ordered Sn0.2Ge0.8S0.8Te0.2 in R3m / DFT (PBEsol) (remark: doubtful: the gap is so narrow that the bands may be inverted) / electron effective mass: 0.11 electron masses
FrAsH in C2/m / HSE06 hybrid DFT / electron effective mass: 0.32 electron masses